Simulation summary

Compound & Symmetry & Case & Method & Computed minimum direct energy gap [eV] \\
\hline
monoclinic HfZrSeS5 & Pm, #6 & - & DD-r2SCANH & 2.082 \\
orthorhombic C2Cl4N3P & Cmcm, #63 & at a pressure of 2 GPa & r2SCAN+D3(BJ) & 3.813 \\